r²SCAN gives NaInSe2 (I-42d) an optical dielectric constant calculated with r2SCAN of 4.91.
HSE06 gives Y6Bi17CrO36 (P1) a computed Eg (direct) of 3.33 eV.